First-principles data

With HSE06, we obtain for interstitial Cu in alpha-aluminum oxide (space group R-3c) (charge +3, spin 1, about S6 symmetry, nucleus: Al with 6 O at 1.80 to 2.11 Å, 2.85 Å from the atom with the most spin, mean of 6 alike) (remark: the isotropic part lacks core polarization) a ²⁷Al isotropic hyperfine coupling constant of -2.09 MHz and a ²⁷Al dipolar hyperfine coupling b (A_∥ = a_iso + 2b) of 0.55 MHz. Calculations on Hf on Ge's site at the intrinsic stacking fault on (111) in Ge (space group Fd-3m) (charge 0, relative to its site in the bulk) with HSE06 on r2SCAN geometries (VASP) (remark: not checked against measurements) yield a site energy at 0.4 Å from the fault center (hexagonal stacking) of -0.193 eV and a site energy at 2.9 Å from the fault center (hexagonal stacking) of -0.139 eV. Calculations on the aqueous cleavage of the Si-O bond of Si(OCH3)2(CH2OC(O)(C(CH3)(=CH2)))-OCH3 by acid hydrolysis with H3O⁺ (3 additional explicit water molecules, 1 M etchant, associative mechanism) with PBE0-D3(BJ)/SMD//B3LYP-D4 (remark: this method missed its lab check; probably too high, as the hydronium must stay beside the bond) yield a free energy of activation ΔG_act (25 °C, max. rise from reactants or any prior minimum) of 66.8 kJ/mol and a log10 of the Eyring rate constant per bond (s⁻¹) at 25 °C and 1 M etchant of 1.1. With RPBE on rescaled r2SCAN geometries, we obtain for a freestanding [110]-oriented nanowire, 0.43 nm in diameter, of tantalum arsenide (space group I41md) (4-atom Ta2As2 repeat unit, axial transport at 300 K) (remark: not checked against measurements) a ballistic conductance at E − E_F = -0.2 eV of 0.998 G₀, a ballistic conductance at E − E_F = -0.1 eV of 1.61 G₀, a ballistic conductance at E − E_F = +0.1 eV of 2.00 G₀ and a ballistic conductance at E − E_F = +0.2 eV of 2.00 G₀. With optB88-vdW//rev-vdW-DF2, we obtain for the CH3O* adlayer on Mo–Si-terminated tetragonal MoSi2(110) (surface cell area 1.25 nm²) (remark: not checked against measurements; the surface itself rearranges; at best metastable in rev-vdW-DF2; may be far too high, as forms that rebuild the surface were set aside) an adlayer formation energy per adsorbate at 11.2 nm⁻², from CH4(g), H2O(g) and H2(g) of 0.64 eV and an adlayer formation energy per adsorbate at 12.8 nm⁻², from CH4(g), H2O(g) and H2(g) of 1.26 eV. Calculations on an In atom (bonded to 5 O at 2.08 to 2.24 Å) in amorphous In-Ga-Zn oxide (In:Ga:Zn = 5:1:6) (defect-free, quenched sample 1) with HSE06 on r2SCAN geometries (remark: such values missed their lab check, which had only other elements; a learned potential made the glass) yield a C_Q(¹¹⁵In) of -169 MHz. Calculations on one NO molecule in densified SiO2 glass (at the limiting constriction of one model cell, a ring with 8 Si and 8 O, centered 2.05 Å from the closest atom of the gas-free glass, tightest contact O–O at 2.46 Å) with rev-vdW-DF2 on r2SCAN+rVV10 geometries (remark: not checked against measurements; the glass is a bond-switching model; the search can miss sites where the gas takes an electron or reacts) yield an energy barrier for permeation from the gas phase to the highest saddle point on the most favourable path through the glass of 1.64 eV and an E_TS − E_min for diffusion (TS: highest point of the easiest path through the glass, min: lowest-energy site) of 1.71 eV. With ωB97M-V//ωB97X-D3(BJ), we obtain for gaseous CF3SH (name: trifluoromethanethiol) a contribution of sulfur 3p atomic orbitals to the molecular orbital that loses an electron on vertical ionization of 93 %, a contribution of fluorine 2p atomic orbitals to the molecular orbital that loses an electron on vertical ionization of 5 % and a r_rms of the orbital vacated on vertical ionisation of 1.3 Å. Calculations on the gas-phase reaction Se(NEt2)2 → Se(NHEt)(NEt2) + C2H4 with ωB97M(2)//PBE0-D3(BJ) (remark: not checked against measurements) yield a one-step activation enthalpy at 298 K of 269.3 kJ/mol. Calculations on tetragonal (P42/nmc) ZrO2 with La on 12.5% of the cation sites and Nb on 12.5% of the cation sites (stress-free, one quasi-random Zr24La4Nb4O64 cell) with HSE06 (remark: the same calculation in r2SCAN+rVV10 missed its lab check; the tetragonal cell is distorted, and is tetragonal only on average) yield a mean strain-clamped static permittivity, electronic plus ionic of 37.8, a smallest principal static relative permittivity, strain-clamped of 24.5, an intermediate principal component of the static permittivity tensor (clamped) of 41.8 and a maximum principal value of the clamped static dielectric tensor (constant strain) of 47.1. Calculations on the reaction SiI3N(C(CH3)(NCH3))(CH3)* → SiI2N(C(CH3)(NCH3))(CH3)* + I* on Sc/Si-terminated ScSi(010) (axes c < a < b) with harmonic transition-state theory on RPBE//rev-vdW-DF2 (remark: the program warned about an electronic state; it probably has a faster way to split; no saddle, as the path falls straight to the products; a reactant or product has no intact minimum; further bonds break past the saddle) yield a lg(k_rev/s⁻¹) at 300 °C, site-normalised, unit coverages of -1.6. Calculations on the aqueous equilibrium [La(H2O)9]³⁺ + C6H5O7³⁻ ⇌ [La(C6H5O7)(H2O)6] + 3 H2O (ligand, in any protonation state: citrate) with ωB97M-V/C-PCM//B3LYP-D4 with no outer waters (remark: the same calculation in ωB97M-V/SMD missed its lab check) yield a log10 of the complex formation constant at 25 °C of 32.6. Calculations on a Si-for-O substitution in wurtzite beryllia with DD-RSH-CAM (remark: this charge state isn't settled) yield a d_min(Si–Be), q = 0 of 1.98 Å, an off-centre displacement of the Si atom at charge 0 of 0.09 Å, a d_min(Si–Be), q = -1 of 1.97 Å, an off-centre displacement of the Si atom at charge -1 of 0.08 Å, a d_min(Si–Be), q = -2 of 1.95 Å and an off-centre displacement of the Si atom at charge -2 of 0.08 Å. With r2SCAN+rVV10, we obtain for interstitial F at the coincidence interface of Si-terminated CoSi2(111) with two sheets of graphene (interfacial area of 1.10 nm² per solute, 3:7 surface-cell matching, rotated 10.9°, strains of 0.1% and 0.1% applied to the graphene) (remark: the same calculation in r2SCAN missed its lab check; an idealized interface, with no sites tried inside the graphene) a Rice-Wang ΔW_sep per solute, solute retained on the cleaved CoSi2 surface (< 0 embrittling) of -0.50 eV and a segregation-induced change in W_sep per unit area (solute staying on the CoSi2 fracture surface) of -0.07 J/m2. Calculations on Al(Me-amd)(C2H5) on the Al/Ir-terminated IrAl(110) surface (Me-amd: N,N'-dimethylacetamidinate) with rev-vdW-DF2 (remark: this method missed its lab check) yield a formation energy relative to Al(s), CH4(g), NH3(g) and H2(g) of 2.50 eV. With r2SCAN (VASP), we obtain for As_In at the (111) intrinsic stacking fault in indium(III) arsenide (space group F-43m) (charge state 0) a relaxation volume Ω_rel in the bulk-like region distant from the fault of 0.8 Å3. Calculations on the gas-phase dissociation InFI⁻ → InI⁻ + F with ωB97M-V//ωB97X-D3(BJ) (remark: not checked against measurements) yield a fragmentation energy at 0 K of 5.46 eV. Calculations on cyclo[CH2CHCHCHCHCH]* → C6H6* + H* on Ru(10-15) with r2SCAN+rVV10//rev-vdW-DF2 (remark: not checked against measurements) yield a reaction energy with each species adsorbed separately of -0.59 eV. Calculations on the dissociative (e,2e) reaction of gas-phase C5F12 leading to neutral CF3CF2CF2CF2CF2 and the F⁺ ion (parent molecule: perfluoropentane) with ωB97M-V//ωB97X-D3(BJ) yield a minimum energy thermochemically required for the reaction at 0 K of 22.74 eV. With HSE06, we obtain for free-standing InSe monolayer with Sb at the In site (remark: such sites, shapes and spins missed their lab check) a net spin magnetic moment (q = +2) of 0.0 μB, a shortest Sb–Se bond length, charge state +2 of 2.56 Å, a Bader charge of Sb for the defect in charge state +2 of 0.81 e, a net spin magnetic moment (q = +1) of 1 μB, a shortest Sb–Se bond length, charge state +1 of 2.59 Å and a Bader charge of Sb for the defect in charge state +1 of 0.69 e. With ωB97X-D3(BJ), we obtain for the gas-phase reaction MoOF4 + Si(OCH3)(OSiH3)3 → MoO(CH3O)F3 + SiF(OSiH3)3 (second reactant: a molecular model of a methoxy group; surface modeled: silica) a d(Mo–O) of the new bond in the first product of 1.83 Å, a Mayer bond order of the new Mo-O bond in the first product of 1.08, a first product's Hirshfeld charge on molybdenum of 1.07 e, a d(Si–F) of the new bond in the second product of 1.58 Å, a Si–F Mayer bond order in the second product (new bond) of 1.22 and a Hirshfeld atomic charge of silicon at the reaction centre in the second product of 0.63 e. With PBE0-D3(BJ)/SMD//B3LYP-D4, we obtain for the breaking of the Sn-O bond in a cluster model of SnO2, Sn(OH)3-OSn(OH)3, on reaction with HCl in the aqueous phase (3 extra explicit H2O, [preassociated etchant] = 1 M, via initial coordination of the entering group to the metal) (remark: this method missed its lab check; the metal has fewer neighbors than in many solids, so may react far more easily than its film; the metal may hold too few waters; ωB97M-V's barriers on metals are below measured ones; forms with a further bridge, which can be much lower, were left out) a free energy of activation ΔG_act (25 °C, max. rise from reactants or any prior minimum) of 42.4 kJ/mol and a per-bond log10 TST rate (rate in s⁻¹) for 1 M preassociated etchant at T = 25 °C of 5.4. Calculations on TaI(ads) + H(ads) → Ta(ads) + HI(ads) on Si-terminated TaSi2(10-12) with rev-vdW-DF2 (remark: this method puts whole depositions too far uphill) yield a reaction energy with each species adsorbed separately of 2.66 eV. Calculations on the reaction Si-O + HBr → Si-Br + H-O of one molecule with one Si-O bond in organosilicate glass (SiCOH) with one methyl group to each Si (modelled as Si22C22O33H66) (at one 1.63 Å bond picked as typical, with the attacked Si bonded to 3 O and 1 C, and the leaving O to 2 Si at an angle of 130° to the bond, in the product) with r2SCAN+rVV10 (remark: the glass is a bond-switching model) yield a r(Si_attacked–O_leaving) of 3.16 Å, a distance of the molecule's bromine atom from the attacked silicon atom of 2.25 Å, an internuclear distance r from the transferred H to the Br of the attacking molecule of 2.54 Å and a r(leaving O···transferred H) of 0.97 Å. With HSE06//r2SCAN+rVV10, we obtain for the removal of one surface atom as H2O(g) on wurtzite ZnO(0001) hydroxylated with 5.6 bridging OH per nm², after adsorption of 0.9 HCl per nm² (1.08 nm² surface cell) (remark: not checked against measurements; a rebuilt layer, which a real surface needn't reach; an upper bound; the polar slab has an unscreened field) an E_rem, lowest value among the sites found, any ligands sourced from the surface of 1.15 eV. Calculations on the reaction N2H4* + Cl* → NH2NH* + HCl* on Rh(111) precovered with 4.0 Cl per nm² (1.01 nm² cell) with rev-vdW-DF2 (remark: this method missed its lab check on clean surfaces' barriers; an adsorbed state may be short-lived) yield an activation energy of the reverse reaction from the separately adsorbed products of 0.26 eV. Calculations on the gas-phase reaction BMe2(NSi2H6) → BMe2 + NSi2H6 (NSi2H6: disilylamido) with ωB97M-V//PBE0-D3(BJ) (remark: not checked against measurements) yield a bond dissociation enthalpy at 298 K of 569.0 kJ/mol, a Gibbs free energy change of the reaction at 298 K and 1 bar of 506 kJ/mol, a Gibbs free energy change of the reaction at 500 K and 1 bar of 465 kJ/mol and a Gibbs free energy change of the reaction at 700 K and 1 bar of 424 kJ/mol. With scalar-relativistic r2SCAN, we obtain for the sodium–arsenic neutral-atom pair in isolation (lowest-lying state found, measured from the free-atom dissociation limit) (remark: not checked against measurements) an E_int at R = 1.1 Å of 38.03 eV, an E_int at R = 1.2 Å of 25.65 eV, an E_int at R = 1.3 Å of 17.82 eV, an E_int at R = 1.4 Å of 12.66 eV, an E_int at R = 1.5 Å of 9.153 eV and an E_int at R = 1.6 Å of 6.668 eV. Calculations on the boron–thallium neutral-atom pair in isolation (lowest-energy state found, μ > 0 for Tl(δ+) polarity) with scalar-relativistic r2SCAN yield a dipole moment at a separation of 0.2 Å of 0.05 D, a dipole moment at a separation of 0.25 Å of -0.18 D, a dipole moment at a separation of 0.3 Å of -0.39 D, a dipole moment at a separation of 0.35 Å of -0.29 D, a dipole moment at a separation of 0.4 Å of -0.14 D and a dipole moment at a separation of 0.45 Å of -0.05 D. With detailed balance with unit sticking on rev-vdW-DF2, we obtain for C2H2 on Mo(110) (remark: this method missed its lab check on binding energies) a common logarithm of the desorption rate coefficient k_des in s⁻¹ at 200 °C of -26.5, a common logarithm of the desorption rate coefficient k_des in s⁻¹ at 300 °C of -18.9 and a common logarithm of the desorption rate coefficient k_des in s⁻¹ at 400 °C of -13.6. With ωB97M-V//PBE0-D3(BJ), we obtain for the gas-phase reaction Hf(NMe2) → Hf + NMe2 (remark: not checked against measurements; spin-orbit coupling is treated only roughly) a bond dissociation enthalpy at 298 K of 335.8 kJ/mol, a Gibbs free energy change of the reaction at 298 K and 1 bar of 297 kJ/mol, a Gibbs free energy change of the reaction at 500 K and 1 bar of 270 kJ/mol and a Gibbs free energy change of the reaction at 700 K and 1 bar of 244 kJ/mol. With r2SCAN, we obtain for a pair made of interstitial H and an Al-for-Hf substitution in monoclinic hafnia (charge-state-specific ground-state geometry) (remark: not checked against measurements) a charge-state -2 relaxation volume, Fermi level pinned to the valence band edge of 1.2 Å3, a charge-state -2 relaxation volume, Fermi level pinned to the conduction band edge of -0.6 Å3, a gradient of formation energy against tensile biaxial strain, (001) plane, charge -2, p-type limit (E_F at VBM) of 70 meV/% and a formation energy change per unit tensile strain under [100] uniaxial stress, q = -2, E_F at the valence band maximum of -94 meV/%.